Calculated properties

Zn4S3Se (Cm) | DFT-PBEsol | threshold energy for strong absorption (10 per micrometer) 3.275 eV | R at 589 nm 23.07 % | real refractive index (589 nm) 2.840 | 589 nm extinction coefficient 0.145 | real refractive index (193 nm) 2.017 | 193 nm extinction coefficient 2.363
ZnY$_{2}$GeN$_{4}$ (Fmm2) | DFT-PBEsol | threshold energy for strong absorption (10 per micrometer) 2.840 eV | R at 589 nm 25.98 % | real refractive index (589 nm) 3.076 | 589 nm extinction coefficient 0.100 | real refractive index (193 nm) 1.933 | 193 nm extinction coefficient 1.648
Ca$_{4}$H$_{3}$F$_{5}$ (P$\bar{4}$3m) | TM | threshold energy for strong absorption (10 per micrometer) 5.204 eV | R at 589 nm 6.567 % | real refractive index (589 nm) 1.689 | 589 nm extinction coefficient 0.000 | real refractive index (193 nm) 1.573 | 193 nm extinction coefficient 0.250
ThTlAuS$_{3}$ (Cmcm) | DFT-HSE06 | threshold energy for strong absorption (10 per micrometer) 3.095 eV | R at 589 nm 26.75 % | real refractive index (589 nm) 3.142 | 589 nm extinction coefficient 0.000 | real refractive index (193 nm) 1.907 | 193 nm extinction coefficient 2.022